We ran r²SCAN+rVV10 on a slab model of the orthorhombic Pca21 ZrO2 (101) surface (free-standing, 8 cation layers) (polar axis along c, 3 HCl adsorbed on each surface per 37 Å² cell) (remark: not checked against measurements; includes the effect of the field from its faces' net charge; the bare film is only metastable; it may have no barrier to the lower form; only metastable) and found that its E_ads per HCl on the clean slab (negative if exothermic) is -1.628 eV.
When a slab model of the orthorhombic Pca21 HfO2 (011) surface (free-standing, 6 cation layers) (polarization along c, 1 OH⁻ adsorbed on the positive surface and 1 H⁺ on the negative surface per 37 Å² cell) is calculated with PBEsol on r²SCAN+rVV10 geometries (remark: not checked against measurements; the bare film is only metastable), the E_ads per charge pair put on the faces of the bare film by taking up H2O (negative if favourable) is -3.194 eV.
When a free-standing (110) film of 6 cation layers cut from tetragonal (P42/nmc) Hf0.5Zr0.5O2 (indexed on a 3.6 × 3.6 × 5.2 Å cell, Hf and Zr in alternate planes, with 1 HCl taken up on each face per 26 Å² cell) is calculated with LDA on r²SCAN+rVV10 geometries (remark: not checked against measurements; the bare film is only metastable; it may have no barrier to the lower form; only metastable), the E_ads per HCl on the clean slab (negative if exothermic) is -2.306 eV.